DFT results

r²SCAN+rVV10 with HSE06 band edges predicts that Fm-3m Rb2Se(111) on P-6m2 GaSe(0001) has a valence offset (film less substrate) of 1.09 eV and a conduction offset (film less substrate) of 1.94 eV.
r²SCAN+rVV10 with HSE06 band edges predicts that CuBr (100) [F4̄3m]/GaP (100) [F4̄3m], fit 2 (remark: not checked against measurements) has a valence offset (film less substrate) of 0.30 eV and a conduction offset (film less substrate) of 0.28 eV.